| crystal | symmetry | method | Vzz(Pt) [×10²¹ V/m²] | EFG asymmetry (Pt) |
|---|---|---|---|---|
| Co2Pt | C2/m | r2SCAN meta-GGA | 4.81 | 0.57 |